MS2 gives tetragonal SrMg₂CuGa intermetallic [I4mm] a formation energy of -0.17 eV per atom.